DFT results

r²SCAN molecular dynamics gives the recoil ejection of Hf from the surface of bare m-HfO2(-111) surface (1.31 nm² slab at 0 K, Hf launched at 17.38 eV along the outward normal from 0.91 Å below the top atom, 6 bonds to substrate O, single run) a force on hafnium directed back towards the surface at 143.48 fs of 3.39 eV/Å, a force on hafnium directed back towards the surface at 187.42 fs of 0.95 eV/Å and a force on hafnium directed back towards the surface at 246.3 fs of 0.55 eV/Å.